Calculated properties

| Crystal | Space group | Functional | Result |
|---|---|---|---|
| Cl1 H2 I3 La2 | P3m1, no. 156 | PET-OMat-S+D3(BJ) (machine-learned potential) | lowest optical phonon at the zone centre (negative if imaginary) 19.96 cm⁻¹ |
| Cu1 Sn1 Y1 | P6<sub>3</sub>mc, no. 186 | PBEsol | lowest optical phonon at the zone centre (negative if imaginary) 103.0 cm⁻¹ |
| O6 Pb1 Sn2 Sr1 | R3, no. 146 | r2SCAN | lowest optical phonon at the zone centre (negative if imaginary) 92.14 cm⁻¹; mean electronic relative permittivity 4.270; long-wavelength refractive index (mean over directions) 2.066; birefringence (extraordinary less ordinary index) -0.027 |
| O2 Sb2 Te1 | I4/mmm, no. 139 | HSE06 | lowest optical phonon at the zone centre (negative if imaginary) -118.9 cm⁻¹ |